1. orthorhombic WSi3C4 in Fmm2: DFT-r2SCAN crystal density 5.849 g/cm3, average nearest-neighbor distance 1.921 Å, mean bond length at the W site for 4-fold coordination 2.026 Å